Computed values

r2SCAN molecular dynamics predicts that one impact of a neutral 25 eV Ar atom on clean (100)-oriented aluminum surface (projectile launched perpendicular to the surface, aimed to miss one top-layer aluminum atom by 1.06 Å and another by 1.96 Å, 0 K target, depths taken from the highest host atom, negative above it) (remark: one trajectory, not a mean) has a distance from the projectile to its nearest atom (at 1.2 fs) of 3.87 Å, a distance from the projectile to its nearest atom (at 7.1 fs) of 3.25 Å, a distance from the projectile to its nearest atom (at 13 fs) of 2.65 Å, a distance from the projectile to its nearest atom (at 19.1 fs) of 2.09 Å, a distance from the projectile to its nearest atom (at 25.8 fs) of 1.69 Å and a distance from the projectile to its nearest atom (at 27.3 fs) of 1.66 Å.
PBEsol on r2SCAN geometries gives Rh at the B position (Rh_B) in B₂Zr (P6/mmm, #191) (remark: not checked against measurements; may not be converged with the cell's size) a solution energy (against bulk Rh and bulk B) of 4.31 eV.
HSE06-D3(BJ) on r2SCAN+rVV10 geometries predicts that one F atom on free-standing graphene with a divacancy whose 4 rim atoms are replaced by O (remark: barely checked against measurements) has a binding energy (at its deepest site, against the free atom, positive if bound) of 2.90 eV, an energy relative to ½ F2 (at its deepest site) of -2.14 eV and an energy relative to an adatom on the pristine sheet (at its deepest site) of -1.65 eV.
rev-vdW-DF2 predicts that Rh(cyclo[CCHCHCHCH]) adsorbed on Si-terminated MnP-type RhSi(011) (axes b < a < c) precovered with 15.2 Si per nm² (slab area 1.58 × 10⁻¹⁴ cm² per cell) (remark: this method missed its lab check on clean surfaces; the surface itself rearranges; an adsorbed state may be short-lived) has a formation energy (against Rh(s), CH4(g) and H2(g)) of 4.14 eV and a change in adsorption energy from the clean surface (positive if weaker) of -0.97 eV.
PBEsol ΔSCF on r2SCAN+rVV10 geometries predicts that a C atom (in C12H33HfN4; bonded to 2 H, N and C; one of 4 alike) of reacted Hf(NEtMe)4 (turned into C12H33HfN4 (with H from the slab, on O)) on β-Si3N4(0001) with 6.0 OH and 6.0 NH per nm² (coverage 0.67 per nm²) (remark: its lab check passed, but had no case like this; the surface is metastable, as it has a lower form; other products may be lower) has a core-level C 1s binding energy (from the vacuum level of the adsorbate-free surface, calibrated to one measured line) of 291.00 eV.
RPBE on rescaled r2SCAN geometries gives the Mn-N pair (Mn on Cu's site and interstitial N) in Al₂Cu (I4/mcm, #140) (θ-phase, 96 lattice sites per supercell, pair distance 3.87 Å, sharing 1 host neighbour, N sitting next to 4 Al atoms) (remark: not checked against measurements; the functionals find different magnetic states; may not be converged with the k-mesh) a binding energy (positive if they attract) of 0.040 eV.
DD-PBE0 on HSE06 geometries gives the S–F complex (S_Si–Fᵢ) in Si (charge 0, spin 1/2, about Cs symmetry, nucleus: Si with 1 S at 2.31 Å and 3 Si at 2.33 to 2.36 Å, with the most spin, mean of 2 alike) (remark: probably depends on the cell's size; sensitive to the k-mesh; the isotropic part lacks core polarization) an isotropic ²⁹Si hyperfine coupling a of -5.94 MHz and an axial ²⁹Si hyperfine coupling b (A∥ = a + 2b) of -6.20 MHz.
r2SCAN-D4/SMD//B3LYP-D4 with no outer waters predicts that the aqueous equilibrium [Pt(OH)4(H2O)2] + C2H4O2 ⇌ [Pt(C2H3O2)(OH)3(H2O)2] + H2O (ligand, in any protonation state: acetate) (remark: not checked against measurements, and ωB97M-V/SMD's mean absolute error on binding constants is 9.3 log units) has a log10 of the equilibrium constant at 25 °C of 7.4.
r2SCAN with HSE06 band edges predicts that Sb at the Si position (Sb_Si) in zircon (O₄SiZr) (growth conditions chosen to minimise the dopant's formation energy, chemical potentials of -2.29 eV (Sb) and -7.11 eV (Si) referenced to the elements) (remark: not converged with the cell's size; not checked against measurements) has a formation energy with Fermi level at valence band top (charge +1) of -0.59 eV, a formation energy with Fermi level at valence band top (charge 0) of 3.10 eV, a formation energy with Fermi level at valence band top (charge -1) of 6.88 eV and a formation energy with Fermi level in mid gap of 2.63 eV.
r2SCAN on r2SCAN+rVV10 geometries predicts that 2H-MoS₂ (P63/mmc) with a substitutional Re_Mo density of 7.7×10²⁰ cm⁻³ (4.17% of the Mo sublattice) (layered bulk, neutral dopants in a periodic supercell, undoped r2SCAN+rVV10 lattice parameters, without SOC) (remark: not checked against measurements) has an energy of the conduction valley at K relative to the band edge (undoped host) of 0.064 eV and a change on doping in the energy of the conduction valley at K relative to the band edge of -0.006 eV.
HSE06 at r2SCAN's lattice predicts that C on Si's site next to F on C's site in 4H-SiC (P63mc) (4H polytype, charge +2, Cs symmetry, local vibrational mode: the 2nd highest of 3, mostly of atoms other than the defect's C and F, in a phonon gap) (remark: its lab check passed, but had no case like this) has a harmonic wavenumber of 697 cm-1.
r2SCAN+rVV10 gives the band of the bend of CH bonded to two C and Ru (mixed with the rock of CH3 bonded to C; the 3rd highest in wavenumber of 4 such; 2 modes per cell) at the reacting site after the step Cu(acac)2 → Cu(acac)* + acac* on Ru(0001) with no preadsorbed species (computational cell 1.0 nm² in area) (remark: the product may have lower forms) a share of the named motion in the band of 54 %.
LAK ΔSCF on r2SCAN geometries gives an O atom (neighbours Zn at 1.92 Å (which has 4 O), Zn at 1.93 Å (4 O), In at 2.08 Å (5 O); 2.77 Å from the defect) at an O vacancy holding one H (charge -1; as H on metal; the missing O was bonded to 3 In and 1 Zn; nearest metals In at 2.0 Å, In at 2.1 Å, Zn at 2.4 Å, Zn at 3.2 Å and Zn at 3.2 Å) in amorphous In-Ga-Zn oxide (In:Ga:Zn = 2:1:3) (remark: not checked against measurements; a learned potential made the glass; it may ionize in a larger cell; metals trap two of the electrons, and in HSE06 such forms are almost never as stable as charge +1; includes a lasting rearrangement of the glass; without the cell's charged background, about 0.2 eV higher per unit of positive charge) a core-level O 1s binding-energy shift (relative to its element's mean in the defect-free film) of -1.14 eV.
HSE06 on r2SCAN geometries gives an O atom (bonded to 4 Zn; 2.75 Å from the defect) at an O vacancy with one H 2.5 Å away (charge -1; as H on metal; the missing O was bonded to 1 Ga and 2 Zn; the metals nearest to the vacant site are Zn at 1.3 Å, Ga at 1.7 Å, Ga at 2.8 Å, Zn at 2.9 Å and Zn at 3.4 Å) in amorphous phase of In-Ga-Zn-O with 1:3:6 cation stoichiometry (remark: such values missed their lab check; a learned potential made the glass; metals trap two of the electrons, and in HSE06 such forms are almost never as stable as charge +1) a quadrupole coupling C_Q of ¹⁷O of 2.92 MHz.
transition-state theory with Eckart tunneling on PW6B95-D3(BJ)//ωB97X-D3(BJ) predicts that the gas-phase reaction Rh(Me-amd)(CO) + CH₃CH₂I → Rh(Me-amd)(C₂H₅)I(CO) (Me-amd: N,N'-dimethylacetamidinate) (remark: the same calculation in ωB97M-V missed its lab check on rates; overstated, as the saddle lies below the reactants; may be far slower at low pressure; backside and radical paths weren't searched) has a log10 of the rate constant in cm³ molecule⁻¹ s⁻¹ (100 °C, high-pressure limit) of -10.5, a log10 of the rate constant in cm³ molecule⁻¹ s⁻¹ (200 °C, high-pressure limit) of -11.7, a log10 of the rate constant in cm³ molecule⁻¹ s⁻¹ (300 °C, high-pressure limit) of -12.4 and a log10 of the rate constant in cm³ molecule⁻¹ s⁻¹ (400 °C, high-pressure limit) of -12.9.
ωB97M-V/SMD//B3LYP-D4 predicts that the intermediate in the aqueous cleavage of the Si-H bond of Si(SiH3)2F-H (a cluster model of silicon) by acid hydrolysis with H3O⁺ (3 further explicit waters, etchant at 1 mol/L, associative path; at this point: adduct) has a Si-H Wiberg bond order (bond to the leaving group) of 0.93, an intrinsic atomic orbital charge on the central Si of 0.69 e, an intrinsic atomic orbital charge on the leaving H of -0.13 e and a Si-O Wiberg bond order (new bond) of 0.20.
RPBE//rev-vdW-DF2 gives NH-precovered Mo(321) (10.8 NH per nm²) with adsorbed MoOCl₄ (slab area 1.11 × 10⁻¹⁴ cm² per cell) (remark: the same calculation in rev-vdW-DF2 missed its lab check on clean surfaces; the layer rearranges into a higher form than its reference, and a lower one may exist; a pose with a barely broken bond is lower; an adsorbed state may be short-lived) an adsorption energy (negative if bound) of -1.64 eV.
r2SCAN+rVV10 gives yttrium- and germanium-doped Pca2_1 HfO₂ with the two dopants on 12.5% and 6.25% of the cation sites respectively and 3.12% of the O sites vacant for charge compensation (stress-free, one Hf₂₆Y₄Ge₂O₆₂ SQS, monodomain, 1 = long axis, 3 = polarization direction with fluorite as the nonpolar reference) (remark: not checked against measurements; functionals disagree widely) a piezoelectric constant e33 of -1.02 C/m².
RPBE ΔSCF on r2SCAN+rVV10 geometries predicts that a W atom (in Cl3W; bonded to 3 Cl, and to 4 Rh of the surface) of the adsorbed product of the step WCl4* → WCl3* + Cl* (earlier: WCl5 dissociates at its bond to Cl) on bare Rh(111) (coverage 1.01 per nm²) (remark: not checked against measurements; the product may have lower forms; less sure for a transition metal in a compound) has a core-level W 4f7/2 binding-energy shift (relative to W bonded to 6 F in gaseous WF6, after adding the adsorbate-free surface's work function) of -7.89 eV.
DFT-r2SCAN gives Br trapped at a vacancy of Si in SiTi (Pnma, #62) (Br with 5 Ti and 2 Si neighbors) a Bader charge of Br of -0.91 e and a Bader volume of Br of 19.5 Å³.
r2SCAN on HSE06 geometries gives the Mg–Si complex (Mg_Hf–Si_Hf) in monoclinic HfO₂ (P2₁/c, #14) (charge -1, spin 1/2, about C1 symmetry, nucleus: Hf with 7 O at 2.00 to 2.26 Å, 2.2 Å from the atom with the most spin) (remark: this charge is never the stable one) a net spin on the atom (in its Voronoi cell) of -0.013 electrons.
RPBE at r2SCAN's lattice predicts that the Hf–H complex (Hf_Al–Hᵢ) in AlN (charge -1, C1 symmetry, local vibrational mode: the 3rd highest of 3) has a harmonic wavenumber of 1256 cm-1.
transition-state theory on PBE0-D3(BJ) gives the gas-phase reaction La(OtBu)3 + NH3 → La(NH2)(OtBu)2 + tBuOH (remark: not checked against measurements; the saddle lies below the separated products; the reactants first form a complex; the barrier from the reactants' complex may be much higher) a log10 of the rate per molecule in s⁻¹ under 100 Pa of the co-reactant (200 °C) of -0.7, a log10 of the rate per molecule in s⁻¹ under 100 Pa of the co-reactant (300 °C) of 1.1 and a log10 of the rate per molecule in s⁻¹ under 100 Pa of the co-reactant (400 °C) of 2.4.
ωB97X-D3(BJ) predicts that the gas-phase protolysis NbH3Cp2 + HCl → NbH3CpCl + CpH has a reaction entropy at 298 K and 1 bar of 58.0 J/(mol K) and a zero-point contribution to the reaction enthalpy of 3.6 kJ/mol.